When SnMoSe₅ (P3m1) is calculated with r²SCAN+rVV10, the total magnetic moment per atom is 0.0 μ_B/atom. When HfO(CO₃) (Pbca) is calculated with r²SCAN+rVV10, the total magnetic moment per atom is 0.0 μ_B/atom.